DFT results

| Formula | Symmetry | Functional | Remark | Mixing enthalpy with respect to Immm BaZn₂O₃ and Immm BaCd₂O₃ [meV per atom] |
|---|---|---|---|---|
| ordered BaZn₀.₅Cd₁.₅O₃ | #5 | DFT (LDA) | doubtful: it includes the strain energy of another functional's geometry | 14.59 |